Computed values

With PBE+D3, we obtain for the (0001) surface of β-Ge3N4 in P63/m (4.6 Å film) an EA of 5.7 eV.